compound	symmetry	system	functional	remark	result
gaseous Co(SiH3)(CO)3	-	name: tricarbonyl(silyl)cobalt	G0W0@ωB97X-D3(BJ)//ωB97X-D3(BJ)	not checked against measurements	ionization energy of occupied level 7, counted from the highest, degenerate levels grouped 14.9 eV; ionization energy of occupied level 8, counted from the highest, degenerate levels grouped 15.0 eV; ionization energy of occupied level 9, counted from the highest, degenerate levels grouped 15.7 eV; ionization energy of occupied level 10, counted from the highest, degenerate levels grouped 15.8 eV; ionization energy of occupied level 11, counted from the highest, degenerate levels grouped 16.3 eV; ionization energy of occupied level 12, counted from the highest, degenerate levels grouped 18.3 eV
alpha-Al2O3	R-3c	Ni on Al's site, charge -1, spin 1, about C3 symmetry, nucleus: Al with 6 O at 1.81 to 1.99 Å, 3.21 Å from the atom with the most spin, mean of 3 alike	PBEsol on HSE06 geometries	-	²⁷Al quadrupolar coupling constant -3.72 MHz; Voronoi atomic spin population ρ 0.001 electrons
otherwise hydrogen-terminated Si(110) surface	-	band of the symmetric C-H stretch of CH3 bonded to Si (mixed with the symmetric C-H stretch of CH3 bonded to Ga; one mode per cell) at the reacting site after the step Ga(CH3)3(g) → Ga(CH3)2* + CH3* (at two bonded surface atoms (bare Si and bare Si)), 1.3 nm² supercell	rev-vdW-DF2	not checked against measurements; the product may have lower forms	IR intensity per cell from the dynamic dipole normal to the surface 3.4 km/mol
gas-phase formation of ZrHF₃ and SiHCl₂F from ZrF₄ and SiH₂Cl₂ via ligand exchange	-	-	PBE0-D3(BJ)//ωB97X-D3(BJ)	not checked against measurements	TS enthalpy at 298 K relative to separated reactants (singlet pathway, step 2 of 2) 66.6 kJ mol⁻¹
interstitial O near the interface of amorphous La2O3 on amorphous SiO2	-	5.3 Å into the amorphous La2O3 from interface 1, bonded to 3 La + 1 O at charge +2, bonded to 4 La at charge -2	TASK	one site in one model; shallow levels aren't counted; includes a wider rearrangement of the stack; the defect moves or rebonds away from this site	stable charge state at the a-La₂O₃ VBM 2 e; q at E_F = E_CBM of amorphous La₂O₃ -2 e
product complex of the vapor-phase ligand redistribution Ti(CH₃)₂Br₂ + Al(CH₃)₃ → Ti(CH₃)₃Br + Al(CH₃)₂Br	-	S = 0	ωB97M-V//ωB97X-D3(BJ)	not checked against measurements	298 K enthalpy referenced to the isolated reactants -55.3 kJ mol⁻¹
HF attack on the Ge–H bond of GeH₃-H in aqueous solution, with H₃O⁺ present	-	extra explicit H2O: 3, etchant: 1 mol/L, preassociated, pathway: direct, no adduct	PBE0-D3(BJ)/SMD//B3LYP-D4	this method missed its lab check; ωB97M-V's barriers for Ge and SiGe are far above those from measured etch rates	maximum Gibbs energy rise from the reactants or any minimum to a later transition state at 25 °C 128.1 kJ mol⁻¹; log10 of the Eyring rate constant per bond (s⁻¹) at 25 °C and 1 M preassociated etchant -9.6
acetic acid adsorbed on β-Si3N4(0001) with 6.0 Cl and 6.0 NH per nm²	-	intact molecule, surface coverage 0.67 nm^-2	r²SCAN+rVV10	-	deformation energy of the surface 0.01 eV; deformation energy of the adsorbate 0.00 eV; adsorbate-slab interaction energy, excluding deformation energies -0.31 eV; dispersion component of the adsorption energy from the nonlocal correlation functional -0.17 eV